With HSE06 on r²SCAN geometries, we obtain for an O atom (bonded to 3 In; 2.69 Å from the defect) at interstitial H (charge -1; as a hydroxyl; nearest metals In at 2.6 Å, In at 2.8 Å, Zn at 2.8 Å, In at 2.9 Å and Zn at 3.0 Å) in amorphous mixed oxide of indium, gallium and zinc in the atomic proportions 4:2:3 (remark: such values missed their lab check; a learned potential made the glass; it may ionize in a larger cell; metals trap two of the electrons, and in HSE06 such forms are almost never as stable as charge +1) a nuclear quadrupole coupling constant C_Q of ¹⁷O of 5.43 MHz.

Calculations on an O atom (bonded to 3 In and 1 Zn at 1.95 to 2.33 Å) in amorphous In-Ga-Zn oxide (In:Ga:Zn = 5:1:3) (defect-free, quenched sample 1) with HSE06 on r²SCAN geometries (remark: such values missed their lab check; a learned potential made the glass) yield a nuclear quadrupole coupling constant C_Q of ¹⁷O of -2.78 MHz.

Calculations on an O atom (bonded to 2 Ga and 1 Zn; 3.83 Å from the defect) at interstitial H (charge +1; as a hydroxyl; nearest metals Ga at 2.5 Å, Zn at 2.6 Å, In at 2.8 Å, In at 2.8 Å and In at 3.0 Å) in amorphous In-Ga-Zn oxide (In:Ga:Zn = 2:2:1) with LAK on r²SCAN geometries (remark: such values missed their lab check; a learned potential made the glass) yield a nuclear quadrupole coupling constant C_Q of ¹⁷O of 3.84 MHz.

Calculations on an O atom (bonded to 4 In; 1.83 Å from the defect) at interstitial H (charge +1; as a hydroxyl; nearest metals In at 2.6 Å, In at 2.6 Å, In at 3.0 Å, In at 3.1 Å and In at 3.2 Å) in amorphous mixed oxide of indium, gallium and zinc in the atomic proportions 10:1:1 with LAK on r²SCAN geometries (remark: such values missed their lab check; a learned potential made the glass; includes a lasting rearrangement of the glass) yield a nuclear quadrupole coupling constant C_Q of ¹⁷O of 1.84 MHz.

With r2SCAN, we obtain for an O atom (bonded to 2 In and 2 Zn at 1.99 to 2.09 Å) in amorphous In-Ga-Zn oxide (In:Ga:Zn = 1:1:2) (defect-free, quenched sample 2) (remark: such values missed their lab check; a learned potential made the glass; the sign means little, as η is near 1) a nuclear quadrupole coupling constant C_Q of ¹⁷O of -2.08 MHz and an asymmetry ηQ of the quadrupole coupling tensor of 0.98.

Calculations on an O atom (bonded to 3 In and 1 Zn at 2.08 to 2.13 Å) in InGaZnO4 in the amorphous phase (defect-free, quenched sample 6) with r²SCAN with semicore states (remark: such values missed their lab check; a learned potential made the glass) yield a nuclear quadrupole coupling constant C_Q of ¹⁷O of 1.85 MHz.

With LAK on r²SCAN geometries, we obtain for an O atom (bonded to 1 In and 2 Ga; 3.98 Å from the defect) at interstitial H (charge -1; as a hydroxyl; nearest metals Ga at 2.4 Å, Ga at 2.5 Å, Ga at 2.5 Å, Ga at 2.8 Å and In at 2.9 Å) in amorphous In-Ga-O with In:Ga = 1:1 (remark: such values missed their lab check; a learned potential made the glass; it may ionize in a larger cell; metals trap two of the electrons, and in HSE06 such forms are almost never as stable as charge +1; includes a lasting rearrangement of the glass) a nuclear quadrupole coupling constant C_Q of ¹⁷O of 2.69 MHz.

With LAK on r²SCAN geometries, we obtain for an O atom (bonded to 3 Ga; 3.01 Å from the defect) at interstitial H (charge -1; as a hydroxyl; nearest metals Ga at 2.4 Å, Ga at 2.4 Å, Zn at 2.9 Å, Ga at 2.9 Å and Ga at 3.3 Å) in amorphous Ga-Zn-O with Ga:Zn = 5:1 (remark: such values missed their lab check; a learned potential made the glass; metals trap two of the electrons, and in HSE06 such forms are almost never as stable as charge +1) a nuclear quadrupole coupling constant C_Q of ¹⁷O of -5.28 MHz.